formula, symmetry, method, result
BePb3STe3, R3m, PET-OMat-S (machine-learned potential), Voigt–Reuss–Hill shear modulus 7.30 GPa; E_Hill 20.21 GPa; C11 38.86 GPa; C12 21.55 GPa; C13 20.48 GPa; C33 64.10 GPa
rubidium potassium gold arsenide RbKAuAs, "Ama2, #40", MACE-MPA-0 (machine-learned potential), Voigt–Reuss–Hill shear modulus 7.70 GPa; E_Hill 20.51 GPa; relative energy vs. the P21/m polymorph 2.16 meV atom⁻¹; Poisson's ratio ν_H in the Hill approximation 0.332; isotropic aggregate V_P 2.456 km s⁻¹; polycrystalline transverse sound velocity 1.231 km s⁻¹
In2Al4P3Sb3, "P3m1, #156", MACE-MPA-0 (machine-learned potential), Voigt–Reuss–Hill shear modulus 23.26 GPa; E_Hill 61.90 GPa; C11 96.58 GPa; C12 43.14 GPa; C13 40.53 GPa; C33 106.8 GPa
ordered Al0.8Ga0.2N, "R-3m, #166", PET-MAD-S 1.6 (machine-learned potential), Voigt–Reuss–Hill shear modulus 189.1 GPa; E_Hill 450.3 GPa; C11 555.7 GPa; C12 112.3 GPa; C13 57.34 GPa; C33 615.7 GPa